An O atom (neighbours Ga at 1.86 Å (which has 4 O), Ga at 1.88 Å (4 O), In at 2.16 Å (5 O)) in low-density a-InGaZnO₄ (ρ = 4.75 g/cm³) (quenched sample no. 2, free of defects) was studied in LAK ΔSCF on r²SCAN geometries (remark: not checked against measurements; a learned potential made the glass), where its core-level O 1s binding-energy shift (relative to its element's mean in the defect-free film) equals 0.57 eV.